Simulation summary

Crystal	Space group	System	Theory	Remark	Result
Sr	-	film, in (10-10) orientation,, approximately 11 Å thick, with Ba on the outermost Sr sites	PBEsol	-	average nearest-neighbor distance 4.137 Å; thickness d from the bottommost to the topmost atom 8.816 Å; distance from a substituent to the closest unsubstituted atom of the slab 4.250 Å
GeSe2	No. 122	(110) facet, film thickness 8.5 Å	PBE	-	average nearest-neighbor distance 2.318 Å; vertical distance between the film's topmost and bottommost nuclei 8.713 Å; shortest interatomic contact 2.178 Å
HfTaCN	No. 160	(11-20) facet, film thickness 9.5 Å	PBEsol	-	average nearest-neighbor distance 2.144 Å; vertical distance between the film's topmost and bottommost nuclei 7.967 Å; shortest interatomic contact 2.078 Å
intermetallic K5Sr2Bi3	No. 139	(100) facet, film thickness 5.7 Å	PBEsol	-	average nearest-neighbor distance 3.446 Å; vertical distance between the film's topmost and bottommost nuclei 8.791 Å; shortest interatomic contact 3.311 Å
nickel germanide (NiGe)	-	film, in (001) orientation,, approximately 9 Å thick, with Al on the outermost Ge sites	PBE	-	average nearest-neighbor distance 2.349 Å; thickness d from the bottommost to the topmost atom 7.167 Å; distance from a substituent to the closest unsubstituted atom of the slab 2.337 Å
vanadium niobium carbide (VNbC2)	No. 187	(11-20) facet, film thickness 4.5 Å	PBEsol	-	average nearest-neighbor distance 1.872 Å; vertical distance between the film's topmost and bottommost nuclei 3.331 Å; shortest interatomic contact 1.493 Å
titanium niobium phosphide (TiNbP2)	No. 44	(100) facet, film thickness 8.3 Å	PBE	-	average nearest-neighbor distance 2.452 Å; vertical distance between the film's topmost and bottommost nuclei 6.559 Å; shortest interatomic contact 2.386 Å
LiIr	P-6m2	(11-20) surface, 5.3 Å film	PBEsol	-	average nearest-neighbor distance 2.530 Å; vertical distance between the film's topmost and bottommost nuclei 4.889 Å; shortest interatomic contact 2.414 Å
AlBN2	No. 160	(11-20) facet, film thickness 7.2 Å	PBE	-	average nearest-neighbor distance 1.599 Å; vertical distance between the film's topmost and bottommost nuclei 5.997 Å; shortest interatomic contact 1.459 Å
zirconium titanium nitride (ZrTiN)	No. 31	(100) facet, film thickness 7.9 Å	PBE	-	average nearest-neighbor distance 2.068 Å; vertical distance between the film's topmost and bottommost nuclei 6.331 Å; shortest interatomic contact 1.947 Å
rutile-type RuO2	-	(100) facet, film thickness 4.5 Å	PBEsol	-	average nearest-neighbor distance 1.888 Å; vertical distance between the film's topmost and bottommost nuclei 3.960 Å; shortest interatomic contact 1.885 Å
intermetallic Pd3Cu	No. 139	(100) facet, film thickness 3.8 Å	PBEsol	-	average nearest-neighbor distance 2.591 Å; vertical distance between the film's topmost and bottommost nuclei 1.889 Å; shortest interatomic contact 2.573 Å
B1 TaC	-	(110) facet, film thickness 9.5 Å	PBE	-	average nearest-neighbor distance 2.173 Å; vertical distance between the film's topmost and bottommost nuclei 7.948 Å; shortest interatomic contact 2.104 Å
ilmenite-type NiTiO3	-	(0001) facet, film thickness 4.5 Å	PBEsol	not the ground state	average nearest-neighbor distance 1.812 Å; vertical distance between the film's topmost and bottommost nuclei 3.258 Å; shortest interatomic contact 1.763 Å
η-AuSn4	No. 68	(001) facet, film thickness 13.3 Å	PBE	-	average nearest-neighbor distance 2.841 Å; vertical distance between the film's topmost and bottommost nuclei 12.26 Å; shortest interatomic contact 2.758 Å
intermetallic Ni3Sn4	No. 12	(001) facet, film thickness 9.9 Å	LDA	-	average nearest-neighbor distance 2.513 Å; vertical distance between the film's topmost and bottommost nuclei 8.048 Å; shortest interatomic contact 2.440 Å